DFT results

Task: estimate the DFT (r2SCAN) result for the (01-16) surface of Mg2Sn5Te8 in P-3m1.
Answer: surface energy 0.19 J/m2

Task: estimate the DFT (r2SCAN) result for Sc6InGa in Fm-3m.
Answer: density 4.25 g/cm³, energy above competing phases 45 meV/atom, cohesive energy 4.03 eV/atom and states at Fermi level 0.62 per eV per atom

Q: What does DFT (r2SCAN) give for W2NiOsB2 in Pmn21?
A: The magnetic moment is 0.00 μB/atom.

Task: estimate the r²SCAN+rVV10 result for AcScS3 in Pnma.
Answer: volume 23.7 Å³/atom

Q: What does DFT (r2SCAN) give for Ca2TiO4 in Pba2?
A: The volume is 12.4 Å³/atom.

Q: What does RPBE give for the (112) surface of Mg4Rh2AgAuSb4 in I-4?
A: The adsorption energy of H by RPBE is -0.38 eV.

Q: What does hybrid DFT (HSE06) give for ZnBe4Te5 in I-4?
A: The theoretical band gap is 2.77 eV.

Task: estimate the DFT (r2SCAN) result for Ca5In2O6 in R-3m.
Answer: density 4.36 g/cm³, energy above competing phases 72 meV/atom and cohesive energy 5.13 eV/atom

Q: What does hybrid DFT (HSE06) give for Zn3IO6 in R3?
A: The theoretical least direct gap is 3.20 eV and the theoretical band gap with spin-orbit coupling is 2.62 eV.

Task: estimate the hybrid DFT (HSE06) result for Mg2TiSnO6 in R3.
Answer: theoretical least direct gap 4.96 eV and theoretical band gap with spin-orbit coupling 4.90 eV

Q: What does DFT (r2SCAN) give for Ni8Pt19Ag8Be in P-3m1 (remark: the magnetic order is undecided)?
A: The largest atomic moment is 1.14 μB, the magnetisation is 0.00 T, the size of the spin polarisation at Fermi level is 0.00 % and the lead of parallel spins over the best other order is -2 meV per magnetic atom.

Q: What does DFT (r2SCAN) give for Co2Pt3Ga in Cmmm (remark: the magnetic order is undecided)?
A: The magnetic moment is 0.78 μB/atom.

Q: What does DFT (r2SCAN) give for BaAc9Ge2S8 in P4/nmm?
A: The surface energy of the lowest termination of the easiest face is 0.35 J/m² and the work function of the lowest termination of the easiest face is 1.33 eV.

Task: estimate the DFT (r2SCAN) result for LiNiAlBr6 in R3.
Answer: theoretical band gap 2.30 eV

Task: estimate the r²SCAN+rVV10 result for Be2(NH3)Te2 in Cmc21.
Answer: volume 14.9 Å³/atom

Task: estimate the DFT (r2SCAN) result for CsPtGa4Ge2 in P4/mmm.
Answer: theoretical band gap 0.00 eV